Computed values

InGaZnO4 (amorphous, quench rate = 3 K/ps), O atom (of a hydroxyl; neighbours Ga at 1.97 Å (which has 4 O), In at 2.19 Å (6 O); H at 0.969 Å; 0.97 Å from the defect) at interstitial H (charge -1; as a hydroxyl; nearest metals Ga at 2.4 Å, Ga at 2.5 Å, Zn at 2.5 Å, Ga at 2.8 Å and In at 2.8 Å)
functional: LAK ΔSCF on r2SCAN geometries
remark: a learned potential made the glass; the structure isn't a minimum in HSE06; metals trap two of the electrons, and in HSE06 such forms are almost never as stable as charge +1; includes a lasting rearrangement of the glass; without the cell's charged background, about 0.2 eV higher per unit of positive charge
O 1s chemical shift in binding energy, referenced to the average of all O sites in the defect-free film: 1.07 eV

rhombohedral LaAlO3 (No. 167), Sn_Al center, charge +1, atom: O with 1 Al at 1.87 Å, 1 Sn at 2.00 Å and 4 La at 2.51 to 3.02 Å, 2.0 Å from the defect
functional: HSE06 ΔSCF on r2SCAN geometries
remark: such values missed their lab check
O 1s core-level shift relative to the perfect crystal: 0.58 eV